Calculated properties

LiZn2GaSe4 in I-42m
functional: HSE06
remark: without LO-TO splitting
highest Γ-point phonon frequency: 353 cm-1

rhombohedral Ba4 Cl1 F1 N2 in R-3m
functional: HSE06
bulk modulus B_0: 46 GPa

Be2ZnSSe2 in Cmc21
functional: HSE06
V/N: 17.9 Å³/atom

AuAlSe2 in I-42d
functional: r2SCAN
frequency of the highest optical mode at Γ in the computed cell: 349.6 cm-1

tetragonal Ca2 F2 Li2 Se1 Te1 in P4mm
functional: r2SCAN+rVV10
V/N: 18.2 Å³/atom

VPd3Cu2 in P4/mmm
functional: LDA
V/N: 12.9 Å³/atom

trigonal S4 Sn3 Te2 in P3m1
functional: LDA (VWN)
density of electronic states g(E) within roughly 0.2 eV on either side of the Fermi level: 0.278 states/eV per atom

tetragonal Ag2 Ba2 Co1 O2 Se2 in I4/mmm
functional: r2SCAN+SOC
magnetic moment: 0.30 μB per atom